First-principles data

r2SCAN+rVV10 predicts that the (310) surface of K2MgCl4 [Fd-3m] has an E$_{surf}$ of 0.33 J/m².